Calculated properties

Q: What does DFT-HSE06 give for tetragonal PdNiInSn in P4mm, #99 (under uniaxial strain of -3.6% in the [001] direction, other dimensions fixed)?
A: The theoretical E_gap is 0.00 eV.

Q: What does DFT-r2SCAN give for monoclinic Zn2SiAs3 in Cm, #8?
A: The ΔH_f is -0.21 eV atom⁻¹.

Task: estimate the DFT-HSE06 result for tetragonal YRh2GaSi in P4/nmm, #129.
Answer: volume per atom 16.8 Å³/atom

Task: estimate the DFT-r2SCAN result for BaScCuSe3 in Cmcm (+3% uniaxial strain along [100], other dimensions held).
Answer: average distance from each atom to its closest neighbor 2.629 Å, shortest bond length from Sc to its first coordination sphere 2.721 Å and first-shell Sc bond distance (max.) 2.804 Å

Task: estimate the DFT-PBEsol result for tetragonal Ni3Pt4Cu in P4/mmm, #123 (+1% [001] uniaxial strain).
Answer: magnetic moment 0.40 μB per atom

Q: What does rMS-RPBEl give for tetragonal Tl2TaSCl5 in I4mm, #107?
A: The volume per atom is 33.6 Å³/atom.

Q: What does SevenNet-l3i5 (machine-learned potential) give for YPtAu4 in F-43m (remark: without LO-TO splitting)?
A: The ω_max(Γ) is 216 cm-1.

Task: estimate the SevenNet-l3i5 (machine-learned potential) result for tetragonal Ag2Cu5 in I4/mmm, #139 (I4/mmm symmetry prior to optimization) (remark: without LO-TO splitting).
Answer: ω_max(Γ) 233 cm-1